Calculated properties

crystal & space group & system & functional & Poisson's ratio (Voigt–Reuss–Hill average) & longitudinal sound speed in the polycrystalline material [km s⁻¹] & shear sound speed (polycrystalline) [km s⁻¹] & elastic Debye temperature θ$_D$ [K] & measured \\
\hline
Ba$_2$O$_6$PbZr & Fm$\bar{3}$m, no. 225 & - & GGA-PBEsol & 0.266 & 5.797 & 3.275 & 439.0 & - \\
rock salt cesium fluoride & Fm$\bar{3}$m, no. 225 & - & PBE+SOC & 0.292 & 3.007 & 1.629 & 177.7 & Poisson's ratio = 0.323 (NaCl structure, polycrystal, 298 K, Voigt-Reuss-Hill average of single-crystal constants, from single-crystal elastic constants), Debye temperature = 245 K (from measurements near half the Debye temperature) \\
B1 titanium carbide & - & - & GGA-PBE & 0.209 & 10.07 & 6.110 & 926.8 & Poisson's ratio = 0.19 (face centered cubic), longitudinal speed of sound = 10.03 km/s (298 K), transverse speed of sound = 6.1 km/s (ceramic, 96% dense, pulse-echo ultrasonic), Debye temperature = 845 K (calorimetric, per gram-atom basis, average or preferred value, low-temperature heat capacity) \\
B1 aluminum nitride & - & - & GGA-PBE & 0.157 & 11.52 & 7.352 & 1182 & AlN (P63mc): Poisson's ratio = 0.24 (ceramic), longitudinal speed of sound = 10400 m/s, or 10.4 km/s (single crystal, thickness extensional mode), transverse speed of sound = 6.27 km/s (typical polycrystalline ceramic, density 3.23 g/cm3); AlN (wurtzite, P63mc): Debye temperature = 1150 K \\
scandium arsenide & Fm$\bar{3}$m, no. 225 & cell parameters taken from ScSb & DFT-LDA & 0.143 & 4.498 & 2.903 & 329.5 & - \\
BaO$_3$Ta & Pm$\bar{3}$m, no. 221 & - & GGA-PBEsol & 0.281 & 6.078 & 3.354 & 466.0 & - \\
cesium lithium chromate & F$\bar{4}$3m, no. 216 & - & PBE+U & 0.341 & 4.103 & 2.017 & 249.0 & - \\
CeSn$_3$ & Pm$\bar{3}$m, no. 221 & - & r²SCAN & 0.283 & 3.777 & 2.078 & 233.3 & - \\